r2SCAN on HSE06 geometries gives a La substitutional on Zr next to a La substitutional on Zr (La_Zr–La_Zr) in zircon-type ZrSiO4 (charge -1, spin 1/2, about Cs symmetry, nucleus: Zr with 8 O at 2.08 to 2.32 Å, 4.53 Å from the atom with the most spin) (remark: the isotropic part lacks core polarization; in a test radical the isotropic part was over 25% off the all-electron value) a ⁹¹Zr dipolar hyperfine term T (A∥ = a_iso + 2T) of -2.60 MHz.

PBEsol on rescaled r2SCAN geometries predicts that the germanium–carbon pair, where germanium replaces silicon and carbon is displaced from the center of a vacant nickel site, in Ni1 Si1 (Pnma) (MnP prototype, 96 sites in the supercell, d = 3.41 Å, site distance 3.93 Å, common host neighbours: 1, 4 Si + 1 Ni around C) (remark: not checked against measurements; may include binding to the vacancy beside C) has a binding energy (positive for attraction) of 0.024 eV.

HSE06 (relaxed in HSE06) gives H at an interstitial site in amorphous In-Mg-Zn oxide (In:Mg:Zn = 3:1:2 at. ratio) (E_F at the CBM, referenced to ½H2) (remark: a learned potential made the glass; not checked against measurements) a standard deviation of the defect formation energy across sites (q = +1) of 0.25 eV and a formation energy standard deviation across sites (charge -1, -1 state restricted to the hydride) of 0.32 eV.

r2SCAN+rVV10 predicts that wurtzite-structure GaN containing 16.7 at.% strontium and 16.7 at.% tin relative to total cations (unstressed, one Ga32Sr8Sn8N48 SQS, uniform polarity inversion across the flat-layer hexagonal state) has a transition-state volume per cation of 26.24 Å^3, a ratio of lattice constants c/a at the transition state of 1.406 and a calculated electronic band gap (at the transition state) of 0.59 eV.

PBE0-D3(BJ)/SMD//B3LYP-D4 gives Si–Ge bond cleavage in Si(OH)F2-GeH3 (a cluster model of SiGe) by HF2⁻ in aqueous solution (3 added explicit waters, c(etchant) = 1 mol/L, along the associative path) (remark: this method missed its lab check) a ΔG‡(TS1) vs. separated reactants (Si–F formation, 25 °C) of 21.7 kJ mol⁻¹, a G(first intermediate, adduct) − G(separated reactants) at 25 °C of 1.8 kJ mol⁻¹, a ΔG(TS2) vs. separated reactants (Si–F formation, 4 H transfers, 25 °C) of 41.8 kJ mol⁻¹, a free energy of intermediate 2 (an adduct) with respect to the isolated reactants at 25 °C of -3.8 kJ mol⁻¹, a ΔG(TS3, Si–Ge cleavage) vs. separated reactants at 25 °C of 37.8 kJ mol⁻¹ and a free energy of the third intermediate, with the bond cleaved and a new group attached to the centre, with respect to the isolated reactants at 25 °C of 14.0 kJ mol⁻¹.

LC-ωPBE-D3(BJ)/SMD//B3LYP-D4 predicts that the attack of the HO2⁻ anion on the Si-N bond of the silicon nitride model cluster Si(NHSiH3)2(OH)-NHSiH3 in aqueous solution, cleaving it with the O-O bond of the anion preserved (3 added explicit waters, c(etchant) = 1 mol/L, along the associative path) (remark: this method missed its lab check; in ωB97M-V/SMD it lies below a neighboring minimum, so is no barrier from that side) has a ΔG(TS3, Si–N cleavage) vs. separated reactants at 25 °C of 36.9 kJ mol⁻¹.

HISS predicts that Ti on B's site in BN (F-43m) (net spin 1 μB at charge 0 and 2 μB at charge -1) has a generalised configuration coordinate offset ΔQ between the 0 and -1 charge states of 0.48 amu^½ Å and a largest atom displacement on changing charge state, 0/-1 of 0.05 angstrom.

r2SCAN-D4//ωB97X-D3(BJ) predicts that the gas-phase dissociative ionization e⁻ + CoCp(CO)(thf) → CoCp(thf) + CO⁺ + 2 e⁻ (thf: tetrahydrofuran) (remark: not checked against measurements; the double hybrid and the other functionals disagree; a ground state's spin is unsure) has a thermochemical onset at 0 K of 15.68 eV.

r2SCAN predicts that a substrate-free layer, 1.05 nm thick, parallel to the (11-20) plane of Al3 Pd2 (P-3m1) (5-layer slab at 300 K, current in the [0001] direction) (remark: not checked against measurements) has a ballistic-limit G/W (chemical potential shift Δμ = -0.2 eV) of 8.01 G₀/nm, a ballistic-limit G/W (chemical potential shift Δμ = -0.1 eV) of 7.21 G₀/nm, a ballistic-limit G/W (chemical potential shift Δμ = +0.1 eV) of 6.03 G₀/nm and a ballistic-limit G/W (chemical potential shift Δμ = +0.2 eV) of 5.92 G₀/nm.

PBEsol ΔSCF on r2SCAN+rVV10 geometries predicts that a Zr atom (in a molecule with no bond to the surface; bonded to 4 N) of intact adsorbed Zr(NMe2)4 on (101)-oriented α-cristobalite SiO2 with surface concentrations of 2.4 × 10¹⁴ OSi(CH3)3/cm² and 2.4 × 10¹⁴ OH/cm² (surface coverage 0.61 nm⁻²) (remark: its lab check passed, but had no case like this; one of several forms of this termination; its calibration, in a metal, may not carry over; less sure for a transition metal in a compound) has a binding energy E_b of the zirconium 3d5/2 level with respect to the vacuum level of the surface without adsorbates (calibrated to one measured line) of 184.27 eV.

binary-encounter-Bethe (BEB) theory on G0W0 levels//ωB97X-D3(BJ) gives gaseous GeMeF2 (name: difluoro(methyl)germanium) (remark: not checked against measurements) a total cross section for ionization by electron impact at 70 eV of 8.07 Å², a total cross section for ionization by electron impact at 100 eV of 8.21 Å², a total cross section for ionization by electron impact at 200 eV of 6.96 Å², a total cross section for ionization by electron impact at 500 eV of 4.32 Å² and a total cross section for ionization by electron impact at 1000 eV of 2.68 Å².

RPBE at r2SCAN's lattice predicts that a C substitutional on O next to a Ge substitutional on Ga (C_O–Ge_Ga) in β-Ga2O3 (charge 0, at a 3-fold site of O and a 4-fold site of Ga, C1 symmetry, local vibrational mode: the highest of 2, mainly a stretch of Ge-C) (remark: its lab check passed, but had no case like this) has an ω_harm of 900 cm^-1.

RPBE at r2SCAN's lattice gives a vanadium substitutional on Si next to a C interstitial in 4H-SiC (4H polytype, charge +1, C3v symmetry, local vibrational mode: the only one, mainly a stretch of C-C) (remark: the ground state's spin is unsure) an ω_harm of 1581 cm^-1.

HSE06//r2SCAN+rVV10 gives SnO2(110) (rutile, initially clean) + 3.1 HF(ads) per nm² (surface unit cell of 1.29 nm²) (remark: sensitive to the slab's thickness) an E_HOMO of the slab's top half (vs. vacuum level) of -9.02 eV and a CBM of the slab's upper half vs. vacuum of -5.65 eV.

r2SCAN gives an O atom (bonded to 3 In and 1 Zn; 2.87 Å from the defect) at an O vacancy (charge +2; the missing O was bonded to 3 In and 1 Zn; nearest metals In at 2.5 Å, In at 2.6 Å, Zn at 2.7 Å, In at 2.9 Å and In at 3.4 Å) in amorphous In-Ga-Zn-O (In:Ga:Zn = 3:1:1) (remark: such values missed their lab check; a learned potential made the glass) an electric quadrupole coupling constant C_Q of the O-17 nucleus of 1.45 MHz and an asymmetry parameter η of the electric field gradient tensor of 0.37.

HSE06 ΔSCF on r2SCAN geometries gives a N substitutional on O next to a Si substitutional on Hf (N_O–Si_Hf) in Hf1 O4 Zr1 (Pc) (polar orthorhombic phase, Hf and Zr in alternate (001) planes, charge +3, on the O site with 2 Hf at 2.04 to 2.13 Å and 1 Zr at 2.17 Å, atom: O with 1 N at 1.47 Å, 1 Hf at 2.12 Å and 1 Zr at 2.35 Å, 1.5 Å from the defect) (remark: such values missed their lab check) an O 1s XPS chemical shift vs. the equivalent site in the defect-free crystal of 2.27 eV and a ΔE_B(O 1s) relative to the perfect-crystal O site average of 2.03 eV.

optB88-vdW//rev-vdW-DF2 gives the dissociation of adsorbed HI into adsorbed H and I on the Si-terminated NbSi2(10-12) surface precovered with 7.8 F per nm² (1.53 nm² surface supercell) (remark: the same calculation in rev-vdW-DF2 missed its lab check on clean surfaces' barriers; the layer has a lower arrangement that the search missed; the barrier may be too high, as the path starts above the reactants' lowest state; the surface itself rearranges; counts from the reactant's rearranged layer; the top may be too high, as its layer is in a higher form than the reactant's; any barrier to entering the layer is left out) a saddle-point energy with respect to the gaseous reactant of 0.27 eV.

r2SCAN+rVV10 predicts that lutetium-doped tetragonal ZrO2 (space group P42/nmc) with Lu on 6.25% of its cation sites and compensating vacancies on 1.56% of its O sites (on a (111) polar-phase template at +2% epitaxial strain, in its own energetically favored orientation, one Zr30Lu2O63 quasirandom configuration) (remark: this method missed its lab check) has a total energy relative to the ferroelectric orthorhombic (Pca2_1) film of -2.1 meV per formula unit.

HSE06 gives Tc on Ga's site in zinc-blende GaAs (F-43m) (in its lowest form at each charge) an isotropic elastic dipole in charge state +1 with the Fermi level at the VBM (positive for lattice expansion) of 0.1 eV.

r2SCAN+rVV10 gives OH on S's site in free-standing monolayer SnS (puckered) (remark: one charge is never the lowest in HSE06 (negative U); such values missed their lab check) a (+/0) level relative to the valence band maximum of 1.27 eV, a donor ionization energy (+/0) of 0.60 eV, an absolute (+1/0) transition level (vacuum level = 0) of -3.68 eV, an acceptor ionization energy (0/-) of 1.11 eV, a (0/-) level's depth below the conduction band minimum of 0.76 eV and an absolute (0/-1) transition level (vacuum level = 0) of -3.84 eV.

r2SCAN gives an N dangling bond (backed by two Si) with added H near the interface of SiO2 on Si3N4 (model 2) (1.6 Å into the amorphous Si3N4 from interface 2) (remark: one site in one model; one charge is only metastable; the glass itself may hold the carrier; a lower structure may be missing; the carrier is trapped on other atoms nearby; the same calculation in HSE06 missed its lab check) a +1/0 CTL referenced to the VBM of amorphous Si3N4 of -0.46 eV.

HSE06 on r2SCAN geometries gives an H atom (neighbours Ga at 1.52 Å (which has 3 O), In at 2.10 Å (4 O); nearest O at 2.52 and 2.52 Å) at an O vacancy holding one H (charge -1; as H on metal; the missing O was bonded to 1 In and 2 Ga; nearest metals In at 1.7 Å, Ga at 1.9 Å, Ga at 1.9 Å, Ga at 3.2 Å and Ga at 3.6 Å) in amorphous In-Ga-Zn-O (In:Ga:Zn = 1:4:1) (remark: such values missed their lab check, which had only other elements; a learned potential made the glass; metals trap two of the electrons, and in HSE06 such forms are almost never as stable as charge +1) a ²H QCC (C_Q) of 0.098 MHz and an asymmetry parameter η of the electric field gradient tensor of 0.13.

TASK on r2SCAN geometries gives InSb (F-43m) at a substitutional Y doping level of 4.5×10²⁰ cm⁻³ (In-site dopant fraction x = 3.12%) (without spin-orbit coupling, r2SCAN+rVV10 cell size and shape kept as before doping, periodically spaced neutral dopants) (remark: not checked against measurements) a number of delocalized host-band carriers per dopant atom of 0.00.

HSE06 predicts that a N interstitial (N_i) in wurtzite AlN (P6_3mc) (total magnetic moment 0 μB for q = +3 and 1 μB for q = +2) has a (3+/2+) level relative to the valence band maximum of 0.16 eV and a (3+/2+) level's depth below the conduction band minimum of 5.44 eV.

PBEsol gives randomly distributed substitutional Ge on Ta sites in Ta (Im-3m) (12.0 defects per 100 lattice sites) a density ρ of 16.1 g/cm3 and a volume dilatation referred to a perfect lattice of as many sites (uncertain by no less than 0.5 percentage points) of -1.5 %.

harmonic transition-state theory on optB88-vdW//rev-vdW-DF2 gives SiHCl3* → SiHCl2* + Cl* on I-precovered, Si-terminated tetragonal MoSi2(112) (5.6 I/nm²) (1.24 nm² surface supercell) (remark: the same calculation in rev-vdW-DF2 missed its lab check on clean surfaces' barriers; the barrier may be too high, as the path starts above the reactants' lowest state; the surface itself rearranges; the layer rearranges into a higher form than its reference, and a lower one may exist; the search may have missed a lower arrangement of the layer) a log10 γ (reaction probability per gas-phase collision with the surface, no blocking by the layer, 300 °C) of -15.5.

LDA on r2SCAN+rVV10 geometries predicts that a ferroelectric Pca2_1 Hf0.5Zr0.5O2(001) film sandwiched between Ti-terminated TiN(111) electrodes under short-circuit conditions (8-cation-plane film, ordered alloy, TiN (rock salt) strained in-plane to the film, abrupt interfaces, single domain, P referenced to cubic fluorite, Ta replacing the metal in the electrode's interfacial plane at the top interface, P pointing toward the top interface) (remark: the same calculation in HSE06 missed its lab check) has a φ_Bn at the interface where P points from the electrode into the film of 0.74 eV, an electron SBH at the interface on the head side of the polarization vector of 1.07 eV, an E_F − E_V at the interface that the polarisation points away from of 3.25 eV and a φ_Bp at the interface where P points from the film into the electrode of 2.92 eV.

r2SCAN predicts that one H₂O impurity, intact or dissociated to a hydroxyl pair, in a-Ga-Zn-O (Ga:Zn = 5:1) (charge 0, as a whole molecule, with O bonded to Ga at 2.05 Å) (remark: a learned potential made the glass) has a harmonic wavenumber of the highest localised defect vibration (host immobilised) of 3428 cm^-1 and a Bader charge on that O atom of -1.28 e.

optB88-vdW//rev-vdW-DF2 predicts that the reaction Mo((CH3)3CN)2(N(CH3)2)2* → Mo((CH3)3CN)2(CH3NCH2)(N(CH3)2)* + H* on Mo(321) precovered with 3.0 N(CH3)2 per nm² (1.67 nm² surface supercell) (remark: the same calculation in rev-vdW-DF2 missed its lab check on clean surfaces' barriers; it binds differently on the clean surface; the clean surface's value is doubtful; further bonds break past the saddle) has a transition-state energy relative to that on the clean surface, both referenced to the gas phase of 4.66 eV.

transition-state theory on r2SCAN+rVV10 predicts that the etch step *OH + *OH → *O + H2O(g) (H2O forming from OH and a neighbouring OH; once the site has reacted with 2 HBr) on NiO (100) surface, no adsorbates (surface unit cell of 1.38 nm²) (remark: not checked against measurements; no Hubbard U; the initial surface may have a lower form) has a log10(k/s⁻¹) for barrier crossing at 25 °C of -14.4, a log10(k/s⁻¹) for barrier crossing at 250 °C of -2.5 and a log10(k/s⁻¹) for barrier crossing at 600 °C of 3.8.

r2SCAN+rVV10 predicts that the band of the Si-N stretch of NH bonded to Hf and Si (one mode per cell) at the reacting site after the step N-Hf(NH2)(NEtMe)2* + NH3 → N-Hf(NH2)2(NEtMe)* + HNEtMe (earlier: Hf(NEtMe)4 binds at N-H and loses NEtMe as HNEtMe, then NH3 replaces the grafted group's NEtMe with NH2, releasing HNEtMe) on β-Si3N4(0001) with 6.0 NH2/nm² and 6.0 NH/nm² (1.5 nm² supercell) (remark: the product may have lower forms) has a mean length of the bonds involved in the stretch of 1.704 angstrom, a bond-projected interatomic force constant in Cartesian coordinates of 21.0 eV/Å² and a portion of the band attributable to the stated motion of 69 %.

PBEsol on r2SCAN geometries predicts that Nb migration by the vacancy mechanism in TiAl3 (I4/mmm) (starting from Nb on Al's site and a vacancy of Al, whose lowest pair has Nb moved to Ti's site, rich limits set by the pure elements or spontaneous vacancies, ignoring other compounds) (remark: the same calculation in r2SCAN missed its lab check; diffusion in real samples may be far faster) has an activation energy of diffusion with equilibrium vacancies, Ti-rich of 3.00 eV and an activation energy of diffusion with equilibrium vacancies, Al-rich of 3.54 eV.